Simulation summary

Compound	System	Functional	Remark	Workfunction [eV]
Mo3Nb2VS12	sheet, +3% biaxial strain in its plane	DFT-PBE	-	6.10
NbSnS4	sheet	BLYP	-	5.50
VSnSe4	two-dimensional crystal	DFT-PBE	-	5.43
HfMoSe2Te2	sheet	rVV10	doubtful	4.64